Calculated properties

[r²SCAN+rVV10] clean AlN(10-10) surface, surface Al atom (bonded to 3 N and H; 0.1 Å below the adsorbate-free surface's top heavy atom) beside reacted SiHMe3 (split into C2H7Si (on Al and N) and CH3 (on Al)), coverage 1.08 per nm² (remark: other products may be lower): shortest bond length Al-N = 1.76 Å, longest bond length Al-N = 1.87 Å, bond length Al-H = 1.79 Å